Computed values

## Na2AuBi (P63/mmc), neutral Na vacancy
r2SCAN+rVV10 results
energy to create a vacancy of the most electropositive constituent: 0.51 eV
net magnetic moment of the vacancy supercell relative to the pristine supercell: 0.00 μB